r2SCAN+rVV10 gives ordered GeS$_{1.5}$Se$_{0.5}$ (#6) a smallest first-neighbour distance of germanium of 2.395 Å and a maximum first-shell bond length around germanium of 2.520 Å.
r2SCAN gives MgTiZr2C (P4/mmm) a near-Fermi-level density of states (DOS, window half-width ≈ 0.2 eV) of 0.568 states/eV per atom, a direction-averaged ω$_p$ of 3.516 eV, a basal-plane Drude plasma energy ħω_p of 3.520 eV, an intraband plasma energy for polarisation parallel to the c axis of 3.509 eV, a (ρλ)_avg over directions of 16.09 10⁻¹⁶ Ω m² and an ab-plane ρ × λ of 16.79 10⁻¹⁶ Ω m².
LDA gives HgSnS (mercury tin sulfide) (#156) a formation energy per atom of -0.34 eV per atom.
HSE06 gives Ge$_2$NiPtSi$_2$ (#166) a V/N of 15.6 Å³ per atom.
DD-r2SCANH predicts that Ca$_2$Mg$_2$SSe$_3$ (#38) has a theoretical band gap of 4.18 eV.
rev-vdW-DF2 predicts that CaCu$_2$P (calcium copper phosphide) (#119) has a V/N of 18.2 Å³ per atom.
r2SCAN predicts that ordered Mg$_{0.5}$Hg$_{0.5}$S (#156) has a formation energy per atom of -0.91 eV per atom.
PET-OMAD-S (machine-learned potential) predicts that intermetallic Nb$_6$PdPt (#200) has an aggregate shear-wave velocity V$_S$ of 2.613 km/s and a Debye temperature from elastic wave velocities of 339.9 K.
evGW0@r2SCAN gives AgCdAsS4 (I-4) a theoretical E$_g$^dir of 2.853 eV.
PBEsol predicts that BIn$_3$N$_3$P (#156) (remark: without LO-TO splitting) has an ω$_{max}$(Γ) of 902 cm⁻¹.
HSE06 gives ZrHfNbN3 (P3m1) (-2.25% biaxial strain in the (0001) plane) (remark: doubtful) a strain energy per atom of 18.48 meV per atom.
PBEsol predicts that Si3Ge7 (R3m) (-2% biaxial strain in the (0001) plane) (remark: without LO-TO splitting) has an ω$_{max}$(Γ) of 490 cm⁻¹.
HSE06 gives intermetallic ZrWV$_2$ (#225) a near-Fermi-level density of states (DOS, window half-width ≈ 0.2 eV) of 1.282 states/eV per atom and an average v$_F$ of 4.408 10⁵ m/s.
PET-OMat-S (machine-learned potential) predicts that LaIn$_2$BiTe$_4$ (lanthanum indium bismuth telluride) (#10) has a V/N of 36.5 Å³ per atom.
r2SCAN predicts that intermetallic ScZrRu$_2$ (#225) has a formation energy per atom of -0.72 eV per atom.
SG4 gives Br$_4$CaCs$_2$I$_2$Mg (#139) an average electronic part of the relative permittivity of 3.416, an orientationally averaged refractive index in the long-wavelength limit of 1.848 and an optical anisotropy Δn (n$_e$ − n$_o$) of 0.038.
PBEsol gives Ta3Te (Pm-3n) a polycrystalline Poisson's ratio ν (Hill average) of 0.297, a v$_L$ (polycrystal) of 4.538 km/s, an aggregate shear-wave velocity V$_S$ of 2.437 km/s and a Debye temperature from elastic wave velocities of 308.9 K.
r2SCAN predicts that ScAuO2 (P63/mmc) has a V/N of 13.8 Å³ per atom.
PBEsol gives BNTa$_4$ (#119) an ab-plane ρ × λ of 10.72 10⁻¹⁶ Ω m², a ρ × λ parallel to the c axis of 31.55 10⁻¹⁶ Ω m², a polycrystalline Poisson's ratio ν (Hill average) of 0.377, a v$_L$ (polycrystal) of 4.476 km/s, an aggregate shear-wave velocity V$_S$ of 1.989 km/s and a Debye temperature from elastic wave velocities of 277.9 K.
r2SCAN predicts that Cd$_2$Hg$_2$ZnSe$_5$ (cadmium mercury zinc selenide) (#8) (-1.5% biaxial strain parallel to (001)) has a theoretical E$_g$^dir of 0.347 eV.
PBEsol gives TiAu5 (Cmmm) (at 20 GPa) a net magnetization of 0.10 Bohr magnetons per atom.
r2SCAN predicts that GaIn$_5$P$_4$Sb$_2$ (#21) (under uniaxial strain of +1% in the [010] direction) has a strain energy per atom of 0.481 meV per atom and a uniaxial stress (tension positive) of 0.565 GPa.
r2SCAN gives ZrSnO$_4$ (zirconium tin oxide) (#141) a V/N of 13.2 Å³ per atom.
SevenNet-0 (machine-learned potential) gives Ba2TaO4 (I4/mmm) a formation energy per atom of -2.83 eV per atom.
PBEsol predicts that In7P2As2Sb3 (R3m) (+2.4% uniaxial strain along [0001]) has a softest optical mode frequency at q = 0 (negative if unstable) of 21.73 cm⁻¹.
PBEsol predicts that CsLuTeSe (R3m) (remark: without LO-TO splitting) has an ω$_{max}$(Γ) of 157 cm⁻¹.
HSE06 predicts that CuAgGe2N2O2 (Pm) has a theoretical band gap of 2.24 eV.
r2SCAN gives As$_3$Ir$_4$SbTe$_4$ (#8) a highest Γ-point phonon frequency of the simulation cell of 256.8 cm⁻¹ and an energy of mixing ΔE$_{mix}$ (reference states: IrAsTe and IrSbTe, both in space group Pmn21) of 17.00 meV per atom.
r2SCAN gives Al$_7$InN$_5$P$_3$ (#6) an average distance d$_{avg}$ from P to the 4 nearest atoms of 2.278 Å.
MACE-MPA-0 (machine-learned potential) predicts that intermetallic Ti$_2$NiAu (#99) (+1.2% biaxial strain parallel to (100)) has a strain energy per atom of 2.199 meV per atom and a mean in-plane stress σ$_∥$ (positive = tensile) of 1.908 GPa.
PBEsol gives ordered Mg$_{0.5}$Zn$_{0.5}$Sc (#225) (remark: without LO-TO splitting) an ω$_{max}$(Γ) of 278 cm⁻¹.
PBEsol predicts that ZnBi$_2$ZrO$_6$ (zinc bismuth zirconium oxide) (#146) has a C33 of 121.6 GPa, a C44 of 27.75 GPa, a polycrystalline Poisson's ratio ν (Hill average) of 0.379, a v$_L$ (polycrystal) of 4.042 km/s, an aggregate shear-wave velocity V$_S$ of 1.785 km/s and a Debye temperature from elastic wave velocities of 251.7 K.